Computed values

Compound & Case & Functional & Remark & Surface-normal component of the infrared intensity per cell [km/mol] \\
\hline
α-cristobalite SiO2(101) with a single-silanol density of 4.9 nm⁻² & band of the C-C stretch of CH bonded to two C and Hf (mixed with the bend of CH bonded to two C and Hf; the higher in wavenumber of 2 such; 4 modes per cell) at the reacting site before the step O-Hf(C5H5)2Cl* + H2O → O-Hf(C5H5)2(OH)* + HCl (earlier: HfCp2Cl2 binds at O-H and loses Cl as HCl), lateral cell size 1.6 nm² & rev-vdW-DF2 & not checked against measurements & 1.1 \\